First-principles data

Crystal; Space group; Case; Theory; Mean density of states in a window of roughly ±0.4 eV centred on EF [states/eV per atom]
Sc₃Sb₂Te; C2/m, #12; Sn substitutional on Sb, 1 in 10; HSE06 hybrid DFT; 0.281
RhPtGe; F4̄3m, #216; -; DFT (PBEsol); 0.377
ScPdGa₄; P2₁/m, #11; -; OFR2; 0.293
Ti₄NbAl₁₁; P4mm, #99; Zr substitutional on Nb, 1 in 4; MS1; 0.403